Q: What does r²SCAN+rVV10 give for the band of the Si-O stretch of OH bonded to Si (mixed with the bend of OH bonded to Si; motion of the slab's own bonds; 8 modes per cell) at the reacting site before the step O-H* + HfI4 → O-HfI3* + HI on α-cristobalite SiO2(101) surface with 4.9 single silanol groups per nm² (1.6 nm² supercell)?
A: The mean internuclear distance r of the bonds taking part in the stretch is 1.630 Å, the Cartesian spring constant between the bonded atoms along the internuclear axis is 26.4 eV/Å² and the band composition (share of the assigned motion) is 52 %.